Calculated properties

rev-vdW-DF2 gives Ta2Si4C5 [#166] (at a pressure of 4.5 GPa) an electronic density of states near the Fermi level (within about 0.4 eV) of 0.179 states/eV per atom.